Simulation summary

crystal & system & functional & remark & quadrupole coupling C_Q of ²H [MHz] & field-gradient asymmetry η \\
\hline
a-InGaZnO$_4$ cooled at a rate of 270 × 10¹² K/s & H atom (neighbours Zn at 1.71 Å (which has 3 O), In at 1.94 Å (5 O); nearest O at 2.67 and 2.74 Å) at interstitial H (charge -1; as H on metal; nearest metals Zn at 1.7 Å, In at 1.9 Å, Ga at 2.9 Å, In at 3.1 Å and Ga at 3.5 Å) & LAK on r2SCAN geometries & such values missed their lab check, which had only other elements; a learned potential made the glass; usually not the lowest form at this charge; includes a lasting rearrangement of the glass & 0.051 & 0.47 \\